Calculated properties

With r2SCAN with independent particles and HSE06's gap, we obtain for CaCdBe(SO4)F4 (space group I-4m2, tetragonal) (gap: HSE06, wavelength: 589, thickness: 500) an absorption coefficient at 589 nm of 0.00 per μm, a limiting solar efficiency of a film 500 nm thick of 0.0 %, an electronic permittivity by independent particles of 2.41 and a Abbe number of 87.5. With r2SCAN with independent particles and HSE06's gap, we obtain for CsNd2CuSe4 (space group Cmcm, orthorhombic) (gap: HSE06, wavelength: 589, thickness: 500) an absorption coefficient at 589 nm of 0.86 per μm, a limiting solar efficiency of a film 500 nm thick of 12.9 % and an electronic permittivity by independent particles of 6.22. With r2SCAN with independent particles and HSE06's gap, we obtain for FeGaAlSe4 (space group I-4, tetragonal) (gap: HSE06, wavelength: 589, thickness: 500) an absorption coefficient at 589 nm of 0.00 per μm, a limiting solar efficiency of a film 500 nm thick of 5.6 %, an electronic permittivity by independent particles of 5.31 and a Abbe number of 15.6.